Calculated properties

crystal  case  method  remark  transition-state H–Cl distance (reacting atoms) [Å]  transition-state Mo–O distance (reacting atoms) [Å]  transition-state O–H distance (reacting atoms) [Å]  transition-state Mo–Cl distance (reacting atoms) [Å]
amorphous SiO2 with 4.1 OH/nm²  reaction O-H* + MoO2Cl2 → O-MoO2Cl* + HCl at a full inhibitor layer of trimethoxy(propyl)silane (bound by Si(nPr)(OMe)3 + H* → SiC5H13O2* + CH4O; 2.8 per nm²), cell footprint 1.45 nm²  r2SCAN+rVV10  one patch of a glass that a learned potential made; the slab has a lower form  1.43  2.05  1.36  2.88